Simulation summary

- BiO2 (C2/c): SevenNet-0 (machine-learned potential) formation energy per atom -1.04 eV per atom
- monoclinic Ba₂HgO₃ (#15): PBEsol formation energy per atom -1.93 eV per atom
- Y6AuSe5 (C2/m): HSE06 (remark: doubtful: it includes the strain energy of another functional's geometry) formation energy per atom -1.83 eV per atom
- tetragonal CdZnGe₂As₄ (#82): vdW-DF3-opt2 formation energy per atom -0.08 eV per atom
- tetragonal HfTiZr₄Ga₄ (#83): PBEsol formation energy per atom -0.56 eV per atom
- hexagonal ScPtNiGa (#187): HSE06 (remark: doubtful: it includes the strain energy of another functional's geometry) formation energy per atom -0.91 eV per atom
- BaSiF6 (R-3m): rMS-RPBEl (remark: doubtful: it includes the strain energy of another functional's geometry) formation energy per atom -3.34 eV per atom; vs experiment: formation enthalpy -2894 kJ/mol (298 K)
- orthorhombic La₂OSe₂ (#36): SevenNet-0 (machine-learned potential) formation energy per atom -2.57 eV per atom
- monoclinic AlNb₂W₅ (#6): RPA@r2SCAN formation energy per atom 0.02 eV per atom
- Sc8In2AlGa (Imm2): PBEsol formation energy per atom -0.42 eV per atom
- tetragonal Ta₄W₅Mo (#123): HSE06 (remark: doubtful: it includes the strain energy of another functional's geometry) formation energy per atom -0.10 eV per atom
- triclinic Y₄Mg₆SiGe₃ (#1): SevenNet-l3i5 (machine-learned potential) formation energy per atom -0.49 eV per atom